Within rev-vdW-DF2, AlI2* → AlI* + I* on Al/Ir-terminated IrAl(110) (remark: this method missed its lab check; DFT didn't follow the whole path) is found to have an E_a from the adsorbed reactant of 0.14 eV.